amorphous Ga-Zn-O with Ga:Zn = 1:5, Zn atom (bonded to 3 O and 1 H; to 4 O without the defect; 1.76 Å from the defect) at interstitial H (charge -1; as H on metal; nearest metals Zn at 1.7 Å, Zn at 1.8 Å, Zn at 2.6 Å, Zn at 3.3 Å and Zn at 3.3 Å) | r2SCAN meta-GGA (remark: not checked against measurements; a learned potential made the glass; usually not the lowest form at this charge; without the cell's charged background, about 0.2 eV higher per unit of positive charge; with the core hole its sign may differ) | Zn 1s BE shift (initial state only) vs. mean Zn BE of the defect-free film: 0.24 eV | change in the atom's initial-state Zn 1s binding energy on introducing the defect: 0.33 eV
melt-quenched amorphous InGaZnO4 (quench rate 3 K/ps), Zn atom (neighbours O at 1.90, 1.98 and 2.04 Å; H at 1.74 Å; nearest metal Ga at 2.85 Å; 1.74 Å from the defect) at an O vacancy holding one H (charge +1; as H on metal; the missing O was bonded to 2 In and 1 Zn; nearest metals Zn at 1.8 Å, In at 2.1 Å, In at 2.1 Å, Ga at 3.3 Å and Zn at 3.5 Å) | r2SCAN meta-GGA (remark: not checked against measurements; a learned potential made the glass; without the cell's charged background, about 0.2 eV higher per unit of positive charge; with the core hole its sign may differ) | Zn 1s BE shift (initial state only) vs. mean Zn BE of the defect-free film: 1.07 eV | change in the atom's initial-state Zn 1s binding energy on introducing the defect: 1.01 eV
a-In–Ga–Zn–O with cation ratio In:Ga:Zn = 1:1:2, Zn atom (bonded to 4 O; to 3 O without the defect; 2.80 Å from the defect) at interstitial H (charge -1; as a hydroxyl; nearest metals Zn at 2.4 Å, Zn at 2.5 Å, In at 2.7 Å, Zn at 2.8 Å and Zn at 3.3 Å) | r2SCAN meta-GGA (remark: not checked against measurements; a learned potential made the glass; metals trap two of the electrons, and in HSE06 such forms are almost never as stable as charge +1; includes a lasting rearrangement of the glass; without the cell's charged background, about 0.2 eV higher per unit of positive charge; with the core hole its sign may differ) | Zn 1s BE shift (initial state only) vs. mean Zn BE of the defect-free film: 0.08 eV | change in the atom's initial-state Zn 1s binding energy on introducing the defect: -0.78 eV
amorphous In-Ga-Zn oxide (In:Ga:Zn = 2:1:1), Zn atom (bonded to 4 O; 3.34 Å from the defect) at an O vacancy holding two H (charge 0; as two H on metals; the missing O was bonded to 2 In and 2 Zn; nearest metals Zn at 2.0 Å, In at 2.1 Å, In at 2.2 Å, Zn at 2.5 Å and Zn at 3.4 Å) | r2SCAN meta-GGA (remark: not checked against measurements; a learned potential made the glass; with the core hole its sign may differ) | Zn 1s BE shift (initial state only) vs. mean Zn BE of the defect-free film: 0.38 eV | change in the atom's initial-state Zn 1s binding energy on introducing the defect: 0.20 eV
amorphous In-Zn oxide (In:Zn = 1:5), Zn atom (bonded to 4 O; 3.63 Å from the defect) at interstitial H (charge -1; as a hydroxyl; nearest metals Zn at 2.3 Å, Zn at 2.3 Å, Zn at 2.6 Å, Zn at 2.7 Å and Zn at 2.9 Å) | r2SCAN meta-GGA (remark: not checked against measurements; a learned potential made the glass; it may ionize in a larger cell; metals trap two of the electrons, and in HSE06 such forms are almost never as stable as charge +1; without the cell's charged background, about 0.2 eV higher per unit of positive charge; with the core hole its sign may differ) | Zn 1s BE shift (initial state only) vs. mean Zn BE of the defect-free film: -0.17 eV | change in the atom's initial-state Zn 1s binding energy on introducing the defect: -0.02 eV
a-In–Ga–Zn–O with cation ratio In:Ga:Zn = 5:1:6, Zn atom (bonded to 5 O; 3.06 Å from the defect) at interstitial H (charge -1; as a hydroxyl; nearest metals In at 2.2 Å, Zn at 2.4 Å, Zn at 2.5 Å, In at 2.5 Å and In at 2.9 Å) | r2SCAN meta-GGA (remark: not checked against measurements; a learned potential made the glass; metals trap two of the electrons, and in HSE06 such forms are almost never as stable as charge +1; includes a lasting rearrangement of the glass; without the cell's charged background, about 0.2 eV higher per unit of positive charge; with the core hole its sign may differ) | Zn 1s BE shift (initial state only) vs. mean Zn BE of the defect-free film: -0.27 eV | change in the atom's initial-state Zn 1s binding energy on introducing the defect: 0.04 eV
a-In–Ga–Zn–O with cation ratio In:Ga:Zn = 1:3:6, Zn atom (bonded to 4 O; 3.57 Å from the defect) at an O vacancy holding one H (charge +1; as H on metal; the missing O was bonded to 1 In, 1 Ga and 2 Zn; nearest metals Ga at 1.9 Å, Zn at 2.0 Å, Zn at 2.4 Å, In at 2.8 Å and Zn at 3.6 Å) | r2SCAN meta-GGA (remark: not checked against measurements; a learned potential made the glass; without the cell's charged background, about 0.2 eV higher per unit of positive charge; with the core hole its sign may differ) | Zn 1s BE shift (initial state only) vs. mean Zn BE of the defect-free film: 0.15 eV | change in the atom's initial-state Zn 1s binding energy on introducing the defect: 0.05 eV
a-In–Ga–Zn–O with cation ratio In:Ga:Zn = 1:1:4, Zn atom (neighbours O at 2.00, 2.02 and 2.03 Å; H at 1.64 Å; nearest metal Zn at 3.08 Å; 1.64 Å from the defect) at interstitial H (charge -1; as H on metal; nearest metals Zn at 1.6 Å, Zn at 1.8 Å, In at 2.9 Å, Zn at 3.0 Å and In at 3.3 Å) | r2SCAN meta-GGA (remark: not checked against measurements; a learned potential made the glass; usually not the lowest form at this charge; without the cell's charged background, about 0.2 eV higher per unit of positive charge; with the core hole its sign may differ) | Zn 1s BE shift (initial state only) vs. mean Zn BE of the defect-free film: 0.58 eV | change in the atom's initial-state Zn 1s binding energy on introducing the defect: 0.14 eV
a-In–Ga–Zn–O with cation ratio In:Ga:Zn = 4:2:3, Zn atom (bonded to 5 O; 3.59 Å from the defect) at an O vacancy holding one H (charge +1; as H on metal; the missing O was bonded to 3 In; nearest metals In at 2.1 Å, In at 2.2 Å, In at 2.4 Å, In at 3.1 Å and In at 3.2 Å) | r2SCAN meta-GGA (remark: not checked against measurements; a learned potential made the glass; without the cell's charged background, about 0.2 eV higher per unit of positive charge; with the core hole its sign may differ) | Zn 1s BE shift (initial state only) vs. mean Zn BE of the defect-free film: -0.25 eV | change in the atom's initial-state Zn 1s binding energy on introducing the defect: 0.07 eV
a-In–Ga–Zn–O with cation ratio In:Ga:Zn = 1:3:2, Zn atom (with a share of the trapped electrons; neighbours O at 1.93, 2.00 and 2.07 Å; nearest metal Ga at 2.33 Å; 2.52 Å from the defect) at interstitial H (charge -1; as a hydroxyl; nearest metals Ga at 2.5 Å, Zn at 2.5 Å, Ga at 2.6 Å, In at 3.0 Å and Zn at 3.4 Å) | r2SCAN meta-GGA (remark: not checked against measurements; a learned potential made the glass; metals trap two of the electrons, and in HSE06 such forms are almost never as stable as charge +1; without the cell's charged background, about 0.2 eV higher per unit of positive charge; with the core hole its sign may differ) | Zn 1s BE shift (initial state only) vs. mean Zn BE of the defect-free film: 0.32 eV | change in the atom's initial-state Zn 1s binding energy on introducing the defect: -0.16 eV
a-In–Ga–Zn–O with cation ratio In:Ga:Zn = 2:2:1, Zn atom (neighbours O at 1.91, 1.95, 1.96 and 2.07 Å; nearest metal Zn at 2.96 Å), defect-free, quenched sample 8 | r2SCAN meta-GGA (remark: not checked against measurements; a learned potential made the glass) | Zn 1s BE shift (initial state only) vs. mean Zn BE of the defect-free film: 0.11 eV
amorphous In-Zn-O with In:Zn = 1:1, Zn atom (bonded to 4 O; 3.01 Å from the defect) at interstitial H (charge +1; as a hydroxyl; nearest metals Zn at 2.5 Å, In at 2.6 Å, In at 2.6 Å, Zn at 2.6 Å and Zn at 2.9 Å) | r2SCAN meta-GGA (remark: not checked against measurements; a learned potential made the glass; includes a lasting rearrangement of the glass; without the cell's charged background, about 0.2 eV higher per unit of positive charge; with the core hole its sign may differ) | Zn 1s BE shift (initial state only) vs. mean Zn BE of the defect-free film: 0.07 eV | change in the atom's initial-state Zn 1s binding energy on introducing the defect: -0.03 eV
a-In–Ga–Zn–O with cation ratio In:Ga:Zn = 5:1:3, Zn atom (neighbours O at 1.93, 1.95, 1.98 and 2.06 Å; nearest metal Zn at 2.88 Å), defect-free, quenched sample 3 | r2SCAN meta-GGA (remark: not checked against measurements; a learned potential made the glass) | Zn 1s BE shift (initial state only) vs. mean Zn BE of the defect-free film: -0.08 eV
amorphous In-Ga-Zn oxide (In:Ga:Zn = 3:1:1), Zn atom (bonded to 4 O; 2.64 Å from the defect) at an O vacancy (charge 0; the missing O was bonded to 1 In and 2 Ga; nearest metals Ga at 1.6 Å, In at 1.7 Å, Ga at 2.4 Å, Zn at 2.6 Å and In at 3.4 Å) | r2SCAN meta-GGA (remark: not checked against measurements; a learned potential made the glass; with the core hole its sign may differ) | Zn 1s BE shift (initial state only) vs. mean Zn BE of the defect-free film: 0.01 eV | change in the atom's initial-state Zn 1s binding energy on introducing the defect: 0.16 eV
amorphous In-Zn-O with In:Zn = 1:2, Zn atom (bonded to 4 O; 2.32 Å from the defect) at interstitial H (charge +1; as a hydroxyl; nearest metals Zn at 2.3 Å, Zn at 2.4 Å, In at 2.4 Å, Zn at 2.4 Å and In at 2.8 Å) | r2SCAN meta-GGA (remark: not checked against measurements; a learned potential made the glass; without the cell's charged background, about 0.2 eV higher per unit of positive charge; with the core hole its sign may differ) | Zn 1s BE shift (initial state only) vs. mean Zn BE of the defect-free film: -0.05 eV | change in the atom's initial-state Zn 1s binding energy on introducing the defect: 0.25 eV
a-In–Ga–Zn–O with cation ratio In:Ga:Zn = 1:4:1, Zn atom (neighbours O at 1.97, 2.00, 2.01 and 2.02 Å; nearest metal Zn at 3.04 Å), defect-free, quenched sample 2 | r2SCAN meta-GGA (remark: not checked against measurements; a learned potential made the glass) | Zn 1s BE shift (initial state only) vs. mean Zn BE of the defect-free film: 0.03 eV
amorphous In-Zn oxide (In:Zn = 1:3), Zn atom (bonded to 4 O; 3.51 Å from the defect) at an O vacancy holding one H (charge +1; as H on metal; the missing O was bonded to 1 In and 3 Zn; nearest metals Zn at 1.9 Å, In at 2.1 Å, Zn at 2.3 Å, Zn at 2.8 Å and Zn at 3.2 Å) | r2SCAN meta-GGA (remark: not checked against measurements; a learned potential made the glass; without the cell's charged background, about 0.2 eV higher per unit of positive charge; with the core hole its sign may differ) | Zn 1s BE shift (initial state only) vs. mean Zn BE of the defect-free film: -0.09 eV | change in the atom's initial-state Zn 1s binding energy on introducing the defect: 0.01 eV